We ran ωB97M-V//ωB97X-D3(BJ) on gaseous MoMeCl5 (name: pentachloro(methyl)molybdenum) and found that its change in the cation's energy on relaxing from the neutral's geometry (the cation is rearranged) is -3.32 eV and its change in the anion's energy on relaxing from the neutral's geometry is -0.28 eV. We ran B2GP-PLYP-D3(BJ)//ωB97X-D3(BJ) on dissociative electron ionisation of an isolated MoO2Cl(NH2) molecule into MoO2Cl⁺, neutral NH2 and 2 outgoing electrons (remark: not checked against measurements) and found that its thermochemical threshold energy at 0 K is 13.09 eV. When an O atom (neighbours Ga at 1.95 Å (which has 5 O), In at 2.17 Å (6 O), In at 2.19 Å (5 O), In at 2.20 Å (4 O); 3.11 Å from the defect) at an O vacancy holding one H (charge 0; as H on metal; the missing O was bonded to 1 In, 1 Ga and 1 Zn; nearest metals Zn at 2.1 Å, Ga at 2.2 Å, In at 2.3 Å, Zn at 2.8 Å and In at 3.0 Å) in amorphous InGaZnO4 of low density (5.24 g/cm³) is calculated with LAK on r2SCAN geometries (remark: not checked against measurements; a learned potential made the glass; this form is never the stable one in HSE06), the isotropic ¹⁷O hyperfine coupling is -73.3 MHz, the principal ¹⁷O hyperfine value (smallest in size) is -63.7 MHz, the principal ¹⁷O hyperfine value (middle in size) is -64.0 MHz and the principal ¹⁷O hyperfine value (largest in size) is -92.2 MHz. We ran transition-state theory on HSE06-D3(BJ)//r2SCAN+rVV10 on the reaction PhPO3H2 → C6H6O3P* + H* (by O-H scission; PhPO3H2 = phenylphosphonic acid) on amorphous HfO2 with 6.7 OH per nm² (1.19 nm² cell, gas at 10 Pa) (remark: r2SCAN+rVV10 missed its lab check on sticking probabilities; no saddle was found; one patch of a glass that a learned potential made; the product can fall back, so it assumes a further step that takes 1 s) and found that its log10 of the net rate per site in s⁻¹, ignoring competing reactions (150 °C) is 4.3, its log10 of the net rate per site in s⁻¹, ignoring competing reactions (250 °C) is 4.3, its log10 of the net rate per site in s⁻¹, ignoring competing reactions (350 °C) is 4.1 and its log10 of the net rate per site in s⁻¹, ignoring competing reactions (450 °C) is 1.8. When CCCC adsorbed on Si-terminated Mo3Si(110) is calculated with r2SCAN+rVV10//rev-vdW-DF2 (remark: the same calculation in rev-vdW-DF2 missed its lab check), the formation energy (against CH4(g) and H2(g)) is 7.74 eV. We ran rev-vdW-DF2//r2SCAN+rVV10 on the reaction [C6H5N]H* + MoO2Cl2 → [C6H5N]MoO2Cl* + HCl at a full inhibitor layer of aniline (bound by aniline + OH* → C6H6N* + H2O; 2.7 per nm²), less one molecule per cell, on amorphous MoO3 with an OH density of 4.1 nm⁻², as a model of native Mo oxide (1.46 nm² surface unit cell) (remark: not checked against measurements; one patch of a glass that a learned potential made) and found that its reaction energy (from the separated reactants to the adsorbed products) is 0.31 eV and its reaction energy (from the separated reactants to the separated products) is 0.59 eV. When [Ce(C6H5O7)(H2O)6](aq) (capped square antiprismatic, doublet, ligand bound by 1 alcohol OH and 2 carboxyl O, protonated at coordinated alcohol O; ligand, in any protonation state: citrate) is calculated with ωB97M-V/SMD//B3LYP-D4 with no outer waters, the intrinsic atomic orbital charge on Ce is 1.40 e, the intrinsic atomic orbital charge on the citrate ligand is -2.23 e, the mean intrinsic atomic orbital charge per water ligand is 0.14 e, the intrinsic atomic orbital charge on the most positive H is 0.428 e and the spin population on Ce is 1.01. When dissociative electron ionisation of an isolated HfCl3(NSi2H6) molecule into HfCl3⁺, neutral NSi2H6 and 2 outgoing electrons is calculated with r2SCAN-D4//ωB97X-D3(BJ) (remark: not checked against measurements), the thermochemical threshold energy at 0 K is 12.58 eV. We ran LAK on r2SCAN geometries on an O atom (bonded to 1 In and 3 Zn; to 1 In and 2 Zn without the defect; 2.84 Å from the defect) at an O vacancy holding two H (charge +2; as one H on metal and a hydroxyl; the missing O was bonded to 1 In and 3 Zn; nearest metals Zn at 2.0 Å, Zn at 2.3 Å, Zn at 2.4 Å, In at 2.4 Å and Zn at 3.2 Å) in amorphous In-Zn oxide (In:Zn = 1:3) (remark: such values missed their lab check; a learned potential made the glass) and found that its quadrupole coupling C_Q of ¹⁷O is 3.17 MHz. We ran HSE06 on r2SCAN geometries on a Ga atom (bonded to 4 O at 1.81 to 1.89 Å) in amorphous multicomponent oxide with In, Ga and Zn cations in a mole ratio of 2:1:1 (melt-quench model no. 4, without defects) (remark: such values missed their lab check; a learned potential made the glass) and found that its quadrupole coupling C_Q of ⁷¹Ga is 13.8 MHz. When Zr on Si's site in diamond cubic Si [Fd-3m] (neutral, Zr relaxed off the site, 1e20 defects/cm³) is calculated with PBEsol (partly with r2SCAN force constants) + T-matrix and Boltzmann transport (remark: the same calculation in r2SCAN missed its lab check; from a small supercell, whose images affect the defect strongly), the reduction of the lattice thermal conductivity at 300 K is 60 % and the added thermal resistivity at 300 K is 12 m K/kW. We ran r²SCAN on a freestanding 2.95-nm-thick (110)-oriented thin film of AlRu [Pm-3m] (14 atomic planes, ordered array of 7.9 H adatoms per nm² on the upper surface, at 300 K, current flow in the [1-10] direction) (remark: not checked against measurements; a slightly lower magnetic state may exist) and found that its ballistic conductance per width (Fermi level shifted by -0.2 eV) is 37.5 G₀/nm, its ballistic conductance per width (Fermi level shifted by -0.1 eV) is 35.1 G₀/nm, its ballistic conductance per width (Fermi level shifted by +0.1 eV) is 30.1 G₀/nm and its ballistic conductance per width (Fermi level shifted by +0.2 eV) is 26.8 G₀/nm.